| formula | space group | theory | density of electronic states g(E) within roughly 0.2 eV on either side of the Fermi level [states/eV per atom] |
|---|---|---|---|
| Ti₂IrCo₂Al | Amm2 | DFT (LDA) | 0.751 |